DFT (r2SCAN) gives Ru-99 Mossbauer data on tetragonal LaNb2Ru2 [I4/mmm] a chemical isomer shift of Ru relative to ruthenium metal of 0.39 mm/s, a signed quadrupole coupling constant (QCC) of Ru of -0.76 mm/s, an EFG V_zz (Ru) of -9.78 ×10²¹ V/m² and an asymmetry parameter of the electric field gradient at Ru of 0.00.
DFT (r2SCAN) predicts that Ru-99 Mossbauer data on orthorhombic Sc2RuP [Amm2] has a chemical isomer shift of Ru relative to ruthenium metal of -0.09 mm/s, a signed quadrupole coupling constant (QCC) of Ru of 0.45 mm/s, an EFG V_zz (Ru) of 5.82 ×10²¹ V/m² and an asymmetry parameter of the electric field gradient at Ru of 0.95.